| formula | case | theory | remark | result |
|---|---|---|---|---|
| amorphous HfO2 with 6.7 OH per 100 Å² of surface | reaction O-H* + HfCl4 → O-HfCl3* + HCl at a full inhibitor layer of 1,2,4-triazole (bound by triazole + OH* → C2H2N3* + H2O; 4.2 per nm²), 1.19 nm² cell | optB88-vdW//r2SCAN+rVV10 | not checked against measurements; one patch of a glass that a learned potential made | reaction energy (from the separated reactants to the separated products) 0.91 eV |
| bare TiN(100) surface | (dimethylamino)dimethyl(3,3,3-trifluoropropyl)silane adsorbed, 1.16 nm² cell | transition-state theory on rev-vdW-DF2//r2SCAN+rVV10 | not checked against measurements | Arrhenius activation energy of molecular desorption (250 °C) 1.01 eV; log10 of the rate constant of molecular desorption in s⁻¹ (150 °C) 8.2; log10 of the rate constant of molecular desorption in s⁻¹ (250 °C) 10.5; log10 of the rate constant of molecular desorption in s⁻¹ (350 °C) 12.1; log10 of the rate constant of molecular desorption in s⁻¹ (450 °C) 13.1 |
| amorphous SiO2 with 4.1 OH per 100 Å² of surface | reaction O-H* + Ru(tmm)(CO)3 → O-Ru(CO)3(tmm·H)* (Ru(tmm)(CO)3 = tricarbonyl(trimethylenemethane)ruthenium) at a full inhibitor layer of (dimethylamino)dimethyl(3,3,3-trifluoropropyl)silane (bound by SiMe2(C2H4CF3)(NMe2) + H* → SiC5H10F3* + C2H7N; 2.1 per nm²), 1.45 nm² cell | ωB97M-V//r2SCAN+rVV10 | not checked against measurements; from a constrained structure, not a true saddle; one patch of a glass that a learned potential made; the slab has a lower form | transition-state energy (relative to the separated reactants) 0.87 eV; activation barrier (from the adsorbed state) 1.51 eV; shift of the transition-state energy by the inhibitor (inhibited less uninhibited surface, each at its best site) 0.74 eV |
| W(110)-(2×1)-O (0.5 ML, threefold hollow sites) | reaction MoO2Cl2 → MoO2Cl* + Cl* at a full inhibitor layer of (dimethylamino)trimethylsilane (bound by SiMe3(NMe2) → SiC3H9* + C2H6N*; 1.2 per nm²), 1.70 nm² cell | optB88-vdW//r2SCAN+rVV10 | not checked against measurements | reaction energy (from the separated reactants to the adsorbed products) -2.00 eV |